{"compound": "Ir2O6Si", "space_group": "#93", "method": "r2SCAN meta-GGA", "cell volume per atom [Å^3/atom]": 11.0}
{"compound": "CuSiO3", "space_group": "Pnma", "method": "r²SCAN+U", "mass per unit volume [g/cc]": 3.97, "energy relative to competing phases [meV per atom]": 29}
{"compound": "As2CuO6", "space_group": "#12", "method": "r²SCAN+U", "cell volume per atom [Å^3/atom]": 9.9}
{"compound": "O5TaW", "space_group": "#11", "method": "r²SCAN+U", "rigidity modulus [GPa]": 55, "modulus of elasticity in tension [GPa]": 150}
{"compound": "Nd2Pd3Sb4", "space_group": "#11", "method": "r²SCAN+rVV10", "formation energy from the elements [eV/atom]": -0.90}
{"compound": "CsIn3Te4", "space_group": "#124", "method": "r²SCAN+rVV10", "cell volume per atom [Å^3/atom]": 35.2}
{"compound": "CoNi4AsTe2", "space_group": "R-3m", "method": "r2SCAN meta-GGA", "cell volume per atom [Å^3/atom]": 15.2}
{"compound": "HgGeSe", "space_group": "P21/m", "system": "(100) surface", "method": "r²SCAN+rVV10", "surface energy γ [J/m2]": 0.37}
{"compound": "Al2Te5", "space_group": "#12", "method": "r²SCAN+rVV10", "net magnetization [μB per atom]": 0.00}
{"compound": "Zr2VMn3", "space_group": "P63/mmc", "system": "double counting: fixed, kelvin: 600", "method": "PBEsol+DMFT at 600 K with a fixed double counting", "proportion of states on the magnetic ions at the poorer edge of the DMFT band gap, defined as 0 if the gap is absent or set by a broad band [%]": 0.00, "site-averaged persistent magnetic moment μ_Mn in DMFT [μB]": 1.20}
{"compound": "YGe2N3", "space_group": "Cmce", "method": "r2SCAN meta-GGA", "mass per unit volume [g/cc]": 5.05, "crystal binding energy relative to isolated atoms [eV/atom]": 5.11}
{"compound": "CdSb4Se4", "space_group": "P-3m1", "method": "r²SCAN+rVV10", "rigidity modulus [GPa]": 19, "modulus of elasticity in tension [GPa]": 48}